First-principles data

Mn2Fe2Pt3 [Imm2]; GGA-PBEsol (remark: doubtful); net magnetization: 0.05 μ_B/atom
NiZnO₂ [R3m], ↑↓↑↓ spin order; GGA-PBEsol; net magnetization: 0.00 μ_B/atom